First-principles data

Q: What does transition-state theory on optB88-vdW//r2SCAN+rVV10 give for the reaction O-[C3H9Si]* + MoCl5 → O-MoCl4* + [C3H9Si]Cl at a full inhibitor layer of (dimethylamino)trimethylsilane (bound by SiMe3(NMe2) + H* → SiC3H9* + C2H7N; 2.8 per nm²), less one molecule per cell, on Cu2O(100) with 5.6×10¹⁴ cm⁻² bridging OH (copper native oxide model) (1.43 nm² slab cell, gas phase at 10 Pa) (remark: not checked against measurements; an unconfirmed saddle; with estimated vibrations)?
A: The log10(k/s⁻¹) from the adsorbed state at 400 °C is -2.7.

Task: estimate the HSE06-D3(BJ)//r2SCAN+rVV10 result for the reaction Cl* + H* → HCl(g) (recombinative desorption) at the two atoms of one dimer (Si-Cl and Si-H) on otherwise clean Si(001)-2×1, calculated in a cell of four dimers (1.18 nm² cell) (remark: r2SCAN+rVV10 missed its lab check on barriers; no saddle was found).
Answer: energy barrier 2.85 eV

Task: estimate the r2SCAN+rVV10 result for ZrO2 (Pca2₁) doped with Ge at 6.25% of the cation sublattice ((001)-oriented film at 0% epitaxial strain, biaxial, one Zr30Ge2O64 special quasirandom structure, uniform switching through the Pbcm phase, oxygen ions passing through the cation planes).
Answer: transition-state volume per cation 32.93 Å^3 and calculated energy band gap (at the transition state) 3.99 eV

Task: estimate the scalar-relativistic r2SCAN result for a free pair of neutral aluminum and copper atoms (minimum-energy electronic state among those found).
Answer: E_HOMO at R = 0.5 Å -4.92 eV, E_HOMO at R = 0.6 Å -5.32 eV, E_HOMO at R = 0.7 Å -4.76 eV, E_HOMO at R = 0.8 Å -5.68 eV, E_HOMO at R = 0.9 Å -5.01 eV and E_HOMO at R = 1 Å -4.61 eV

Task: estimate the rev-vdW-DF2 result for cyclo[C(CH3)(SiH2)CHCHCHCH] adsorbed on Sc/Si-terminated ScSi(010) (axes c < a < b) (remark: the program warned about an electronic state).
Answer: net charge of the adsorbed species by Bader analysis -0.92 e, adsorbate-induced work function change, one adsorbate per 1.16 nm² 0.23 eV and largest harmonic frequency of the adsorbed species 3102 cm⁻¹

Task: estimate the PBE0-D3(BJ)//ωB97X-D3(BJ) result for the gas-phase dissociative ionization e⁻ + RuCp(SiH3)(CO) → RuCp(SiH3)⁺ (rearranged) + CO + 2 e⁻ (remark: not checked against measurements).
Answer: thermodynamic threshold (T = 0 K) 9.34 eV

Q: What does r2SCAN+rVV10 give for Na adatom on free-standing O-doped 1H-MoS2 monolayer (one upper-face S replaced by O) (initial adsorption site, atom arriving from below)?
A: The Na Bader charge is 0.91 e and the minimum Na–S distance is 2.75 Å.

Q: What does r2SCAN-D4//ωB97X-D3(BJ) give for the gas-phase dissociative ionization e⁻ + GeH2(NMe2)2 → GeH(NMe2)2 + H⁺ + 2 e⁻ (remark: not checked against measurements)?
A: The thermodynamic threshold (T = 0 K) is 16.80 eV.

Task: estimate the r2SCAN + spin-orbit coupling + Boltzmann transport with a constant mean free path result for Pd5Cu5B2 [F-43m] (r2SCAN structure) (remark: the same calculation in r2SCAN missed its lab check; may not be converged).
Answer: Hall carrier concentration nH at 295 K (from the magnitude of the mean RH) 2.90 ×10²² cm⁻³ and μH/λ at 295 K (mean free path λ in nm) 0.953 cm2/V·s

Task: estimate the RPBE//rev-vdW-DF2 result for the reaction Al(CH3)F* → AlF* + CH3* on Mo(110) (remark: this method puts whole depositions too far uphill).
Answer: reaction energy for separately adsorbed reactants and products -0.41 eV

Q: What does r2SCAN meta-GGA give for P substituting for Si at the coincidence interface of Si-terminated CoSi2(111) with Ta-terminated WC-type TaN(0001) (one solute atom per 0.86 nm², matched at 7:12 surface cells, rotated by 10.9°, TaN strained by -2.2% and -2.2%) (remark: not checked against measurements; an idealized interface, with no sites tried inside the TaN; the conductor would break within itself first)?
A: The E_seg^surf for solute left on TaN after separation (reference: substitutional site in bulk CoSi2, negative if bound) is -0.99 eV.

Task: estimate the r2SCAN+rVV10 result for a C atom (bonded to 2 O and C) of gaseous trifluoroacetic acid (CF3COOH) (free gas-phase molecule).
Answer: length of the shortest carbon–oxygen bond 1.19 Å, longest C–O bond length 1.34 Å and d(C–C) 1.54 Å

Q: What does harmonic transition-state theory on optB88-vdW//rev-vdW-DF2 give for Ti(NH3)Br4(ad) → Ti(HBr)(NH2)Br3(ad) on TiN(100) (N/Ti-terminated) (remark: the same calculation in rev-vdW-DF2 missed its lab check on barriers; a bond is so stretched that an adsorbate may be little more than its pieces; further bonds break past the saddle)?
A: The log₁₀ of the backward rate constant kb (s⁻¹) at 300 °C is 10.3.

Task: estimate the TASK on r2SCAN geometries result for 1.0×10²¹ cm⁻³ In-doped SiC (polytype 4H, P63mc, C-site dopant fraction 2.08%) (r2SCAN cell dimensions of the dopant-free crystal, periodic neutral dopants, h site 4-fold coordinated by Si, local point group 3m, spin-orbit effects excluded) (remark: not checked against measurements; another form is close in energy, and other methods may prefer it).
Answer: dopant scattering strength for holes 0.26 eV from the band edge at scattering vector 0.68 Å⁻¹, as rms matrix element times cell volume 47 eV Å³

Q: What does HISS give for the B_Ga-V_Ga associate in wurtzite GaN [P6_3mc] (total magnetic moment 2 μB for q = +1 and 3 μB for q = 0) (remark: the same atoms are lower as another defect; may be a broken-symmetry spin state; the spin is unsure; this method missed its lab check)?
A: The transition level ε(+/0) measured from the VBM is 1.29 eV and the transition level ε(+/0) measured down from the CBM is 2.77 eV.

Task: estimate the DFT-LDA result for rutile TiO2 with 1 Ti replaced by Y and 1 interstitial hydrogen in a supercell of 8 formula units (most stable configuration found, cell and ions fully relaxed, P1 symmetry, ideal rutile axes (a ≤ b)) (remark: not checked against measurements).
Answer: lattice parameter a 4.560 Å, lattice parameter b 4.718 Å, c-axis length 2.995 Å, unit-cell volume per formula unit (V/Z) 32.18 Å^3 and maximum lattice angle deviation from 90° 2.6 deg

Q: What does TASK on r2SCAN geometries give for Si3Ge:C (P-4m2, [C] = 7.5×10²⁰ cm⁻³, 6.25% of Ge sites) (neutral dopants arranged periodically in an ordered alloy, fixed undoped r2SCAN cell, without spin-orbit interaction) (remark: not checked against measurements)?
A: The folding-corrected conduction band slope dE/dk relative to the undoped band's, at the energy one electron per dopant would fill up to is 0.97, the unfolded conduction-band spectral weight at the Fermi level expected for one electron per dopant is 90 %, the C-projected weight of the conduction band at the EF expected for one electron per dopant is 1.9 % and the site-projected conduction-band weight (replaced atom, before doping, at the level reached with one electron per dopant) is 1.6 %.

Task: estimate the CCSD(T)//ωB97X-D3(BJ) result for the gas-phase DI channel e⁻ + MoOClBr → 2e⁻ + MoOCl⁺ + Br (remark: not checked against measurements; some of this molecule's thresholds have a large triples correction).
Answer: thermodynamic threshold (T = 0 K) 12.08 eV

Task: estimate the r2SCAN meta-GGA result for an O atom (bonded to 1 In, 1 Ga and 2 Zn; 3.02 Å from the defect) at an O vacancy (charge 0; the missing O was bonded to 1 In and 3 Zn; nearest metals Zn at 1.7 Å, Zn at 1.9 Å, In at 2.0 Å, Zn at 2.5 Å and Ga at 3.5 Å) in amorphous InGaZnO4 (a-InGaZnO4) (remark: such values missed their lab check; a learned potential made the glass; it may ionize in a larger cell; the sign means little, as η is near 1).
Answer: ¹⁷O quadrupolar coupling constant C_Q 3.60 MHz and η (EFG) 0.99

Q: What does TASK on r2SCAN+rVV10 geometries give for a tetragonal P4mm BaTiO3(001) ferroelectric capacitor with Pd(001) electrodes under short-circuit boundary conditions (17 cation planes thick, ending in BaO, fcc Pd strained to fit the film, abrupt single-domain model) (remark: not checked against measurements)?
A: The out-of-plane electric field E_film (negative if opposed to the polarization P) is -1.2 MV/cm.

Task: estimate the DD-PBE0 on HSE06 geometries result for In on Hf's site in monoclinic HfO2 [P21/c] (charge 0, spin 1/2, about C1 symmetry) (remark: a lower, rearranged state exists).
Answer: spin population summed over all Hf atoms -0.03 electrons, spin population summed over all In atoms 0.00 electrons and spin population summed over all O atoms 1.03 electrons

Q: What does r2SCAN meta-GGA give for hydrogen incorporated interstitially at the coincidence phase boundary between Si-terminated, (111)-oriented CoSi2 and (0001)-oriented ruthenium (interfacial solute density of one atom per 0.86 nm², 7:13 surface cells in coincidence at 5.2°, ruthenium layer strained by 2% and 2%) (remark: this method missed its lab check; an idealized interface, with no sites tried inside the Ru; the conductor would break within itself first)?
A: The Rice-Wang change in cleavage work per impurity atom (negative when embrittling), impurity left on the CoSi2 side of the cleaved interface is -0.54 eV and the ΔW_sep (solute on the CoSi2 fracture surface) is -0.10 J m-2.

Q: What does r2SCAN+rVV10 give for the reaction Hf-N + NH3 → Hf-NH2 + H-N of one molecule with one Hf-N bond in amorphous Hf2Si2O5N2 (at one 2.33 Å bond picked as typical, with the attacked Hf bonded to 6 O and 1 N, and the leaving N to 1 Si and 3 Hf at angles of 90°, 101° and 114° to the bond) (remark: a learned potential made the glass)?
A: The calculated Eg(Γ) before the molecule arrives is 3.23 eV, the calculated Eg(Γ) of the cell in the reactant complex is 3.13 eV, the calculated HOMO–LUMO gap of the transition-state cell at Γ is 3.29 eV and the calculated product-state energy gap of the cell at the Gamma point is 3.42 eV.

Task: estimate the ωB97M-V//ωB97X-D3(BJ) result for gaseous ScCl (name: scandium monochloride).
Answer: Sc-centred 4s character of the orbital holding the additional electron in the structurally relaxed anion 79 %, residual weight of the relaxed anion's extra-electron orbital after projecting out the occupied free-atom shells 15 % and RMS orbital radius of the additional electron in the relaxed negative ion 2.6 Å

Task: estimate the r2SCAN+rVV10 result for the reaction Si-C + H2 → Si-H + H-C of one molecule with one Si-C bond in hydrogenated amorphous silicon carbonitride (SiCN:H) with 39% H (modelled as Si36N22C28H54) (at one 1.92 Å bond picked as typical, with the attacked Si bonded to 2 N and 2 C, and the leaving C to 4 Si at angles of 98°, 106° and 108° to the bond, in the product) (remark: the glass is a bond-switching model).
Answer: Si(attacked)–C(leaving) distance 3.22 Å, distance from the molecule-derived attacking H to the attacked Si site 1.44 Å, H(attacking)–H(transferred) distance 3.13 Å and C(leaving)–H(transferred) distance 1.11 Å

Q: What does harmonic transition-state theory on RPBE//rev-vdW-DF2 give for the reaction of adsorbed Pt(CH3)2 with adsorbed H to give adsorbed Pt(CH3) and CH4 on silicon-terminated PtSi(011) (lattice constants b < a < c) (remark: a much lower path may exist)?
A: The lg(k_rev/s⁻¹) at 300 °C, site-normalised, unit coverages is -0.7.

Task: estimate the r2SCAN+rVV10//rev-vdW-DF2 result for conversion of the ring species cyclo[C(C)CHCHCHCH]* to cyclo[C(C)CCHCHCH]* with release of H* onto Rh(111) (remark: not checked against measurements; the slab's lower magnetic state isn't used).
Answer: reaction energy for separately adsorbed reactants and products 0.61 eV

Task: estimate the rev-vdW-DF2 with spin-orbit coupling result for a 5-layer stack of WSe2 in AbA BcB CaC BcB CbC stacking (registry given bottom first, anions in caps) (remark: not checked against measurements).
Answer: E_CBM(0.56 Γ→K) − E_vac (top side) -4.104 eV, CBM weight on layer 1 from the bottom 19 %, CBM weight on layer 2 from the bottom 29 %, CBM weight on layer 3 from the bottom 24 %, CBM weight on layer 4 from the bottom 23 % and CBM weight on layer 5 from the bottom 5 %

Q: What does HSE06 hybrid DFT give for interstitial Fe (Fe_i) diffusion in HfZrO4 [Pc] (an ordered alloy, path: the lowest for long-range travel along one line, charge +3) (remark: a change of spin could lower the barrier; a rival form or path lies close; the supercell may bias an open shell's anisotropy; not checked against measurements)?
A: The lowest principal value of the elastic dipole difference, saddle point minus orientation-averaged ground state (positive = expansive) is -18.9 eV, the second-largest eigenvalue of the migration dipole tensor P_sad − ⟨Pgs⟩, ground state averaged over its orientations, positive sign for dilation is -5.2 eV and the largest eigenvalue of ΔPij = Pij(saddle) − ⟨Pij(ground state)⟩ averaged over orientations (positive for lattice expansion) is 16.2 eV.

Q: What does DFT-LDA give for tetragonal (P42/nmc) ZrO2 doped with 12.5 cation% Ge clustered on neighboring cation sites (Zr28Ge4O64 supercell, zero stress) (remark: not checked against measurements)?
A: The mean high-frequency relative permittivity is 5.45.

Q: What does r2SCAN + T-matrix and Boltzmann transport give for a vacancy on Ga's site in zinc blende GaP [F-43m] (charge state -3, free-carrier scattering neglected) (remark: this method missed its lab check on dopants that give free carriers; the defect's scattering is probably a little low; the change in the bonds probably reaches beyond the atoms calculated; a lower structure may have been missed; this charge state may not be the stable one)?
A: The defect density required to reduce the lattice thermal conductivity by 10% at room temperature is 2.4e+18 cm^-3 and the defect density required to reduce the lattice thermal conductivity by 50% at room temperature is 3.1e+19 cm^-3.

Task: estimate the r2SCAN+rVV10 result for the band of the Ge-H stretch of GeH bonded to Ge and two Si (one mode per cell) at the reacting site before the step Si-H* + HfCl4 → Si-HfCl3* + HCl on (2×1)-reconstructed Si0.5Ge0.5(100) surface with each dimer atom capped by a single H (simulation cell of 1.2 nm²) (remark: not checked against measurements; this method's intensities are noisy on Si and Ge, and weak ones by twofold or more; one random arrangement of the alloy).
Answer: absolute IR intensity A per cell (E-field perpendicular to the surface) 28 km/mol